First-principles data

| formula | symmetry | system | method | remark | result |
|---|---|---|---|---|---|
| Ti3Pd2 | P4/mmm | (110) surface, 6.0 Å film | DFT (r2SCAN) | - | electronic density of states near the Fermi level (within about 0.2 eV) 0.971 states/eV per atom; spin polarisation of the electronic states near the Fermi level 26.32 %; largest single-site spin moment (m_max) 1.164 μ_B |
| Pd3AuSb8 | R-3 | (0001) surface, 11.3 Å film | r²SCAN+SOC | - | electronic density of states near the Fermi level (within about 0.2 eV) 0.441 states/eV per atom |
| Mo2VSnS8 (molybdenum vanadium tin sulfide) | P3m1 | substitutional Bi impurity at the Mo site (site 1 of 2), 1 in 6 | rVV10 | doubtful | total spin moment ms of the cell 2.695 μ_B |
| ScAlN2 (scandium aluminum nitride) | C2/m | substitutional Ge impurity at the Al site (site 3 of 3), 1 in 8 | vdW-DF2 | - | calculated widest DOS gap near the Fermi level EF 1.046 eV; calculated energy gap between occupied and unoccupied states 0.000 eV |
| Zr8N7 (zirconium nitride) | C2/m | neutral N vacancy (site 2 of 4), 30-atom cell | DFT (PBEsol) | - | electronic density of states near the Fermi level (within about 0.4 eV) 0.349 states/eV per atom |
| Al5Si | P-62m | - | r²SCAN+rVV10 | - | electronic density of states near the Fermi level (within about 0.2 eV) 0.417 states/eV per atom |
| RbMgAuTe2 (rubidium magnesium gold telluride) | Cmme | - | hybrid DFT (HSE06) | - | calculated VBM–CBM gap 2.8 eV |
| Ba2Y2Bi2S (barium yttrium bismuth sulfide) | I4/mmm | (100) surface, 5.2 Å film | DFT (PBEsol) | - | surface energy 0.6 J/m² |
| Pt3NiCuAl3 intermetallic | R3 | substitutional Li impurity at the Ni site, 1 in 4 | DFT (r2SCAN) | - | electronic density of states near the Fermi level (within about 0.4 eV) 0.393 states/eV per atom |
| Sc6Ir5Pt intermetallic | Cmmm | neutral antisite Sc on the Ir sublattice (site 1 of 3), 36-atom cell | hybrid DFT (HSE06) | - | electronic density of states near the Fermi level (within about 0.4 eV) 0.292 states/eV per atom |
| NbVF6 (niobium vanadium fluoride) | Fm-3m | neutral Nb vacancy, 32-atom cell | DFT-LDA | not the ground state | electronic density of states near the Fermi level (within about 0.4 eV) 0.727 states/eV per atom; spin polarisation of the electronic states near the Fermi level 15.67 %; total spin moment ms of the cell 7.049 μ_B; largest single-site spin moment (m_max) 2.351 μ_B |
| MnFe7 | Cmmm | (100) surface, 6.9 Å film | DFT (r2SCAN) | - | magnetic moment 3.0 μB per atom |